When Cl trapped at a vacancy of C in TaC (Fm-3m) (Cl next to 6 Ta and 12 C, including the vacancy's formation, Cl taken from Cl2 gas, removed C referred to the pure element) is calculated with r2SCAN+rVV10 on rescaled r2SCAN geometries (remark: not checked against measurements), the solution energy without ZPE correction is 3.00 eV and the ΔE_sol (with r2SCAN ZPE correction) is 3.04 eV.

When SiMe3(NMe2) adsorbed on AlN(0001), with NH2 on three in four of the top Al atoms and NH3 on the rest (molecular adsorption, coverage 1.00 nm⁻²) is calculated with ωB97M-V//r2SCAN+rVV10 (remark: not checked against measurements; the slab has an unscreened polarization field), the adsorption energy E_ads (negative = exothermic) is -0.68 eV.

We ran r2SCAN ΔSCF on r2SCAN+rVV10 geometries on a Cl atom (bonded to Hf; one of 4 alike) of intact adsorbed HfCl4 on Si(100)-(2×1) with two F atoms per dimer, one at each end (adsorbed at a surface density of 0.85 × 10¹⁴ per cm²) (remark: its lab check passed, but had no case like this; at best metastable, as a reacted form is lower) and found that its Cl 2p3/2 binding energy (referenced to the vacuum level of the adsorbate-free surface, calibrated to one measured line) is 205.00 eV.

When the aqueous deprotonation reaction [Ag(C3H4N2)(H2O)3]⁺ → [Ag(C3H4N2)(OH)] + H⁺ + 2 H2O (ligand, in any protonation state: pyrazole) is calculated with ωB97M-V/C-PCM//B3LYP-D4 with no outer waters and a literature proton hydration energy (remark: the same calculation in ωB97M-V/SMD missed its lab check), the dissociation constant (pKa, 25 °C) is 9.2.

When gaseous CdBr2 (name: cadmium dibromide) is calculated with ωB97M-V//ωB97X-D3(BJ), the cation relaxation energy (E_relaxed − E_neutral geometry) is -0.15 eV and the energy change on structural relaxation of the anion after vertical electron attachment is -0.92 eV.

We ran DFT-r2SCAN on S_i in Mo (#229) (ground-state configuration, S adjacent to 6 Mo) (remark: rough, from a coarse k-mesh) and found that its V_rel is 18.4 Å³.

We ran RPBE on a 3-atom Cu cluster on bare θ-TaN(0001), ending in Ta (lowest form found, unreacted with the surface) (remark: the same calculation in r2SCAN+rVV10 missed its lab check) and found that its energy gain per atom on clustering of isolated adatoms (positive if clustering is favourable) is 0.07 eV, its dissociation energy for loss of one atom as an isolated adatom is 0.17 eV, its energy per metal atom referenced to the bulk phase of the metal is -0.33 eV and its E_b = (E_slab + n E_atom − E_cluster/slab)/n is 3.37 eV.

When the reaction [C2H5O]* + Hf(NEtMe)4 → NEtMe* + [C2H5O]Hf(NEtMe)3 (Hf(NEtMe)4 = tetrakis(ethylmethylamido)hafnium) at a full inhibitor layer of ethanol (bound by EtOH → C2H5O* + ½ H2; 4.7 per nm²) on clean copper (111) surface (10 Pa gas pressure, 1.48 nm² cell) is calculated with transition-state theory on r2SCAN+rVV10 (remark: not checked against measurements; a surface atom is drawn up, over an unknown barrier; with estimated vibrations), the Arrhenius activation energy for product desorption into the gas phase at 250 °C is 0.86 eV, the log10 of the frequency factor for desorption of the gaseous product in s⁻¹ at 250 °C is 19.0 and the 250 °C desorption rate constant of the gaseous product, as log10(k/s⁻¹) is 10.7.

When electron-impact cracking of IrCl3 gas to IrCl2⁺ + Cl + 2e⁻ is calculated with CCSD(T)//ωB97X-D3(BJ) (remark: not checked against measurements), the thermodynamic threshold (T = 0 K) is 12.37 eV.

We ran DD-RSH-CAM on vanadium at the indium position in InP and found that its nearest-neighbor V-P distance (charge state 0) is 2.43 angstrom, its off-center displacement of V (charge state 0) is 0.06 angstrom, its nearest-neighbor V-P distance (charge state -1) is 2.48 angstrom and its off-center displacement of V (charge state -1) is 0.09 angstrom.

We ran r2SCAN on HSE06 geometries on F_C in cubic diamond (C) (charge -2, spin 1/2, about Cs symmetry, nucleus: C with 4 C at 1.52 to 1.55 Å, 2.31 Å from the atom with the most spin) (remark: in a test radical the isotropic part was over 25% off the all-electron value) and found that its A_iso(¹³C) is 50.9 MHz and its axial component b of the carbon-13 hyperfine tensor (A∥ = a + 2b) is 4.46 MHz.

When the reaction O-Zr(C5H5)(NMe2)2* + NH3 → O-Zr(C5H5)(NH2)(NMe2)* + HNMe2 (co-reactant's ligand exchange; following O-H* + ZrCp(NMe2)3 → O-Zr(C5H5)(NMe2)2* + HNMe2; the grafted Zr is bonded to one O of the surface) on α-cristobalite SiO2(101) with 4.9 single silanols per nm² (1.63 nm² cell) is calculated with HSE06-D3(BJ)//r2SCAN+rVV10 (remark: not checked against measurements), the ΔE_ads before reaction (negative if bound) is -0.71 eV and the best-site reaction energy including product desorption, from separated reactants to separated products (best of the sites found) is 0.08 eV.